First-principles data

formula, system, method, remark, A_iso(¹⁹⁹Hg) [MHz], anisotropic ¹⁹⁹Hg hyperfine constant b (A∥ = a + 2b) [MHz]
beta-silicon nitride, "Hg_Si, charge -3, spin 1/2, about Cs symmetry, nucleus: Hg with 3 N at 2.21 to 2.42 Å, part of the defect and with the most spin", DD-PBE0 on HSE06 geometries, this charge is never the stable one; the isotropic part lacks core polarization, 20089, 131